Computed values

Pb₂FePuO₈ (space group Cmmm) | r2SCAN | electron band mass: 2.30 m_0
C₂₈H₁₆N₄O₂S₂ (space group P1̄) | r²SCAN+rVV10 | electron band mass: 1.30 m_0
KBa3RuO6 (space group R-3c) | r2SCAN | electron band mass: 20.00 m_0
AgIn₃Se₅ (space group P1) | r²SCAN+rVV10 | electron band mass: 0.13 m_0
SrMgBe2H8 (space group P-3) | r2SCAN | electron band mass: 0.78 m_0
LiCl·H₂O (space group Cmcm) | r2SCAN | electron band mass: 0.48 m_0
TlAcTeO6 (space group P-31c) | r2SCAN | electron band mass: 0.43 m_0
K₂AgYbCl₆ (space group R3̄m) | r²SCAN+rVV10 | electron band mass: 5.90 m_0
Na2AlF5 (space group Cmcm) | r2SCAN | electron band mass: 0.63 m_0
CsPdHCl6 (space group P-1) | r²SCAN+rVV10 | electron band mass: 7.20 m_0
K₅Br₄F (space group I4/mmm) | r²SCAN+rVV10 | electron band mass: 0.56 m_0
NaScP₂S₆ (space group Fdd2) | r2SCAN | electron band mass: 3.20 m_0
Na₄CuAgAs₂ (space group C2/m) | r2SCAN | electron band mass: 0.37 m_0
RbNa₂AsS₄ (space group I4̄2m) | r²SCAN+rVV10 | electron band mass: 0.80 m_0
Ag₈SiTe₆ (space group Pmn2₁) | r²SCAN+rVV10 | electron band mass: 0.29 m_0
Sr₄Al₆MoO₁₆ (space group I4̄m2) | r2SCAN | electron band mass: 7.70 m_0
Fr₂CuMnCl₆ (space group I4/mmm) | r²SCAN+U+rVV10 | electron band mass: 1.00 m_0
SrBr2 (space group Pnma) | r²SCAN+rVV10 | electron band mass: 0.34 m_0
TlBa2BiO6 (space group C2/m) | r2SCAN | electron band mass: 0.54 m_0
RbReO₂F₄ (space group P4̄2₁m) | r²SCAN+rVV10 | electron band mass: 39.00 m_0
RbLaW2O8 (space group C2/m) | r2SCAN | electron band mass: 6.90 m_0
C₁₀H₇O₅W (space group P1̄) | r²SCAN+rVV10 | electron band mass: 4.90 m_0
Na₂PbO₃ (sodium plumbate) (space group C2/m) | r2SCAN | electron band mass: 0.35 m_0
Cd₃GeSe₂F₆ (space group C2/m) | r2SCAN | electron band mass: 0.33 m_0